Computed values

Formula; Space group; Method; Remark; Result
As4 Ba3 Ga2; C2/c; r2SCAN+rVV10 shifted to the HSE06 gap; -; "calculated energy difference ΔE (absorption onset minus band gap) 0.35 eV; absorption threshold for vertical transitions at α = 10 μm⁻¹ 2.02 eV; optical absorption coefficient for vertical transitions at a wavelength of 589 nm 16 per μm; photovoltaic efficiency limit of a 0.5 μm film from direct optical transitions 25.2 %"
Au2 Ga1 La1; P6_3/mmc; DFT (r2SCAN); -; "average Bader volume of La 21.4 Å^3; average Bader volume of Au 24.8 Å^3; average Bader volume of Ga 18.5 Å^3"
Cl1 Mn1 O6 Se2 Sm1; P-1; r2SCAN+U; "4f levels left out; 4f moments left out"; "hydrostatic pressure coefficient of the energy gap -15.2 meV/GPa; calculated V(dE_g/dV) 0.72 eV; calculated change in the smallest direct energy gap per unit volumetric strain 0.48 eV; slope of ln(magnetic moment) vs. ln(volume) 0.00; bulk modulus B 47.5 GPa"
Ga1 K1 Rb2 Sb2; Ibam; r2SCAN+rVV10; -; "electron effective mass m_n* (density of states) 0.97 m_0; N_c at 300 K 2.4e+19 per cm³; energy separation between the two lowest conduction bands 0.35 eV; hole effective mass 1.5 m_0; m_h* (DOS) 4.1 m_0; 300 K effective density of valence-band states N_V 2.1e+20 per cm³"
Mg2 Rh3 Zn1; Cmmm; DFT (r2SCAN); -; "4d-projected local density of states at the Fermi level per eV per rhodium atom 0.66; 3d-projected local density of states at the Fermi level per eV per zinc atom 0.027"
Ir2 K3 Lu1 O9; P6_3/mmc; DFT (r2SCAN); -; net magnetization 0.00 μB per atom
Al2 B1 Ir6; Fm-3m; DFT (r2SCAN); -; density of states at the Fermi energy 0.45 per eV per atom
I1 Se1 Zr1; Pmmn; r2SCAN+rVV10; -; "wavelength of the dip in R(λ) 670 nm; reflectance R(λ_dip) 20 %"